With G0W0@ωB97X-D3(BJ)//ωB97X-D3(BJ), we obtain for gaseous Mo(EtCp)H2 (name: (ethylcyclopentadienyl)dihydridomolybdenum) (remark: not checked against measurements) a binding energy of the occupied level numbered 19 from the HOMO, degenerate sets counted once of 17.3 eV, a binding energy of the occupied level numbered 20 from the HOMO, degenerate sets counted once of 18.2 eV, a binding energy of the occupied level numbered 21 from the HOMO, degenerate sets counted once of 18.6 eV, a binding energy of the occupied level numbered 22 from the HOMO, degenerate sets counted once of 20.7 eV, a binding energy of the occupied level numbered 23 from the HOMO, degenerate sets counted once of 22.9 eV and a binding energy of the occupied level numbered 24 from the HOMO, degenerate sets counted once of 25.0 eV.

With G0W0@ωB97X-D3(BJ)//ωB97X-D3(BJ), we obtain for gaseous Si(NEtMe)(OMe)2 (name: (ethylmethylamido)dimethoxosilicon) (remark: not checked against measurements) a binding energy of the occupied level numbered 19 from the HOMO, degenerate sets counted once of 16.5 eV, a binding energy of the occupied level numbered 20 from the HOMO, degenerate sets counted once of 17.6 eV, a binding energy of the occupied level numbered 21 from the HOMO, degenerate sets counted once of 19.8 eV, a binding energy of the occupied level numbered 22 from the HOMO, degenerate sets counted once of 21.8 eV, a binding energy of the occupied level numbered 23 from the HOMO, degenerate sets counted once of 22.5 eV and a binding energy of the occupied level numbered 24 from the HOMO, degenerate sets counted once of 24.0 eV.

Calculations on gaseous WF5(NEtMe) (name: (ethylmethylamido)pentafluorotungsten) with G0W0@ωB97X-D3(BJ)//ωB97X-D3(BJ) (remark: not checked against measurements) yield a binding energy of the occupied level numbered 19 from the HOMO, degenerate sets counted once of 17.9 eV, a binding energy of the occupied level numbered 20 from the HOMO, degenerate sets counted once of 18.1 eV, a binding energy of the occupied level numbered 21 from the HOMO, degenerate sets counted once of 20.6 eV, a binding energy of the occupied level numbered 22 from the HOMO, degenerate sets counted once of 22.9 eV, a binding energy of the occupied level numbered 23 from the HOMO, degenerate sets counted once of 25.0 eV and a binding energy of the occupied level numbered 24 from the HOMO, degenerate sets counted once of 29.0 eV.

Calculations on gaseous InCl(OiPr) (name: chloro(isopropoxo)indium) with G0W0@ωB97X-D3(BJ)//ωB97X-D3(BJ) (remark: not checked against measurements) yield a binding energy of the occupied level numbered 19 from the HOMO, degenerate sets counted once of 25.1 eV, a binding energy of the occupied level numbered 20 from the HOMO, degenerate sets counted once of 25.2 eV, a binding energy of the occupied level numbered 21 from the HOMO, degenerate sets counted once of 25.2 eV and a binding energy of the occupied level numbered 22 from the HOMO, degenerate sets counted once of 30.1 eV.

With G0W0@ωB97X-D3(BJ)//ωB97X-D3(BJ), we obtain for gaseous Zn(MeCp) (name: (methylcyclopentadienyl)zinc) (remark: not checked against measurements) a binding energy of the occupied level numbered 19 from the HOMO, degenerate sets counted once of 26.8 eV.

With G0W0@ωB97X-D3(BJ)//ωB97X-D3(BJ), we obtain for gaseous ZrCl3(NC4H8) (name: trichloro(pyrrolidino)zirconium) (remark: not checked against measurements) a binding energy of the occupied level numbered 19 from the HOMO, degenerate sets counted once of 24.2 eV, a binding energy of the occupied level numbered 20 from the HOMO, degenerate sets counted once of 28.4 eV and a binding energy of the occupied level numbered 21 from the HOMO, degenerate sets counted once of 38.0 eV.

With G0W0@ωB97X-D3(BJ)//ωB97X-D3(BJ), we obtain for gaseous Nb(NtBu)F2 (name: (tert-butylimido)difluoroniobium) (remark: not checked against measurements) a binding energy of the occupied level numbered 19 from the HOMO, degenerate sets counted once of 26.9 eV, a binding energy of the occupied level numbered 20 from the HOMO, degenerate sets counted once of 34.8 eV and a binding energy of the occupied level numbered 21 from the HOMO, degenerate sets counted once of 35.5 eV.

Calculations on gaseous RhOCl2 (name: dichlorooxorhodium) with G0W0@ωB97X-D3(BJ)//ωB97X-D3(BJ) (remark: not checked against measurements) yield a binding energy of the occupied level numbered 19 from the HOMO, degenerate sets counted once of 31.1 eV.

Calculations on gaseous PCl2(hmds) (name: (bis(trimethylsilyl)amino)dichlorophosphine) with G0W0@ωB97X-D3(BJ)//ωB97X-D3(BJ) (remark: not checked against measurements) yield a binding energy of the occupied level numbered 19 from the HOMO, degenerate sets counted once of 22.2 eV, a binding energy of the occupied level numbered 20 from the HOMO, degenerate sets counted once of 23.1 eV, a binding energy of the occupied level numbered 21 from the HOMO, degenerate sets counted once of 24.5 eV, a binding energy of the occupied level numbered 22 from the HOMO, degenerate sets counted once of 25.2 eV and a binding energy of the occupied level numbered 23 from the HOMO, degenerate sets counted once of 27.1 eV.

Calculations on gaseous MoO2Cl2(py) (name: dichlorodioxo(pyridine)molybdenum) with G0W0@ωB97X-D3(BJ)//ωB97X-D3(BJ) (remark: not checked against measurements) yield a binding energy of the occupied level numbered 19 from the HOMO, degenerate sets counted once of 17.2 eV, a binding energy of the occupied level numbered 20 from the HOMO, degenerate sets counted once of 17.4 eV, a binding energy of the occupied level numbered 21 from the HOMO, degenerate sets counted once of 18.9 eV, a binding energy of the occupied level numbered 22 from the HOMO, degenerate sets counted once of 21.7 eV, a binding energy of the occupied level numbered 23 from the HOMO, degenerate sets counted once of 24.2 eV and a binding energy of the occupied level numbered 24 from the HOMO, degenerate sets counted once of 25.4 eV.

With G0W0@ωB97X-D3(BJ)//ωB97X-D3(BJ), we obtain for gaseous Ir(dmae)2 (name: bis(2-dimethylaminoethoxo)iridium) (remark: not checked against measurements) a binding energy of the occupied level numbered 19 from the HOMO, degenerate sets counted once of 14.4 eV, a binding energy of the occupied level numbered 20 from the HOMO, degenerate sets counted once of 14.5 eV, a binding energy of the occupied level numbered 21 from the HOMO, degenerate sets counted once of 14.9 eV, a binding energy of the occupied level numbered 22 from the HOMO, degenerate sets counted once of 15.9 eV, a binding energy of the occupied level numbered 23 from the HOMO, degenerate sets counted once of 16.6 eV and a binding energy of the occupied level numbered 24 from the HOMO, degenerate sets counted once of 19.2 eV.

Calculations on gaseous Rh(C5Me5)(C2H4) (name: (ethylene)(pentamethylcyclopentadienyl)rhodium) with G0W0@ωB97X-D3(BJ)//ωB97X-D3(BJ) (remark: not checked against measurements) yield a binding energy of the occupied level numbered 19 from the HOMO, degenerate sets counted once of 16.9 eV, a binding energy of the occupied level numbered 20 from the HOMO, degenerate sets counted once of 18.4 eV, a binding energy of the occupied level numbered 21 from the HOMO, degenerate sets counted once of 20.1 eV, a binding energy of the occupied level numbered 22 from the HOMO, degenerate sets counted once of 22.9 eV, a binding energy of the occupied level numbered 23 from the HOMO, degenerate sets counted once of 22.9 eV and a binding energy of the occupied level numbered 24 from the HOMO, degenerate sets counted once of 24.3 eV.

Calculations on gaseous Mo(NtBu)2Br (name: bromobis(tert-butylimido)molybdenum) with G0W0@ωB97X-D3(BJ)//ωB97X-D3(BJ) (remark: not checked against measurements) yield a binding energy of the occupied level numbered 19 from the HOMO, degenerate sets counted once of 23.0 eV and a binding energy of the occupied level numbered 20 from the HOMO, degenerate sets counted once of 26.8 eV.

Calculations on gaseous Cu(OMe)2 (name: dimethoxocopper) with G0W0@ωB97X-D3(BJ)//ωB97X-D3(BJ) (remark: not checked against measurements) yield a binding energy of the occupied level numbered 19 from the HOMO, degenerate sets counted once of 15.3 eV, a binding energy of the occupied level numbered 20 from the HOMO, degenerate sets counted once of 15.5 eV, a binding energy of the occupied level numbered 21 from the HOMO, degenerate sets counted once of 15.6 eV, a binding energy of the occupied level numbered 22 from the HOMO, degenerate sets counted once of 16.3 eV, a binding energy of the occupied level numbered 23 from the HOMO, degenerate sets counted once of 21.9 eV and a binding energy of the occupied level numbered 24 from the HOMO, degenerate sets counted once of 30.0 eV.

Calculations on gaseous Cu(nacnac)(C2H4) (name: (N,N'-dimethyl-2,4-pentanediiminato)(ethylene)copper) with G0W0@ωB97X-D3(BJ)//ωB97X-D3(BJ) (remark: not checked against measurements) yield a binding energy of the occupied level numbered 19 from the HOMO, degenerate sets counted once of 14.9 eV, a binding energy of the occupied level numbered 20 from the HOMO, degenerate sets counted once of 15.0 eV, a binding energy of the occupied level numbered 21 from the HOMO, degenerate sets counted once of 15.5 eV, a binding energy of the occupied level numbered 22 from the HOMO, degenerate sets counted once of 15.9 eV, a binding energy of the occupied level numbered 23 from the HOMO, degenerate sets counted once of 16.2 eV and a binding energy of the occupied level numbered 24 from the HOMO, degenerate sets counted once of 16.7 eV.